Beryllium interstitial at the In-core 30-degree Shockley partial in indium phosphide in F$\bar{4}$3m (Burgers vector 1/6⟨112⟩, line along ⟨110⟩, glide plane (111), core structure: glide set, with its core atoms paired along the line, one defect per 16.7 Å of line) was studied in HSE06 on r²SCAN geometries (remark: not checked against measurements), where its most stable charge state (at the core, Fermi level 65% of the way up the gap) equals 2 e and its most stable charge state (in the bulk, Fermi level 65% of the way up the gap) equals 2 e.

Within r²SCAN+rVV10 on r²SCAN geometries, an extra Ta atom in amorphous In2O3 (Fermi level at mid-gap) (remark: not checked against measurements; a learned potential made the glass; the cell was lower at charge +3 and +4, which isn't counted) is found to have a most stable charge state of 5 e.

Within HSE06 on r²SCAN geometries, the V_Sb defect at the 30° Shockley partial with Sb core in aluminum antimonide in F$\bar{4}$3m (Burgers vector 1/6⟨112⟩, line along ⟨110⟩, glide plane (111), core structure: glide set, with its core atoms paired along the line, one defect per 17.5 Å of line) (remark: not checked against measurements) is found to have a most stable charge state (at the core, Fermi level at mid-gap) of -1 e, a most stable charge state (in the bulk, Fermi level at mid-gap) of -1 e, a transition level above the bulk valence band (+3/+1, in the bulk) of 0.14 eV, a transition level above the bulk valence band (+1/-1, in the bulk) of 0.70 eV and a transition level above the bulk valence band (-1/-3, in the bulk) of 1.17 eV.

an K atom inserted into amorphous HfO$_{2}$ (Fermi level at mid-gap) was studied in DD-PBE0 on r²SCAN geometries (remark: not checked against measurements; a learned potential made the glass), where its most stable charge state equals 1 e.